DFT results

Calculations on YNiC (P42/mmc) with r2SCAN yield an ω_p (E ∥ a) of 4.4 eV and a plasma energy along the c axis of 1.1 eV.

Calculations on Ga2ZnRuSc4 (R-3m) with r2SCAN yield an ω_p (E ∥ a) of 3.0 eV and a plasma energy along the c axis of 2.9 eV.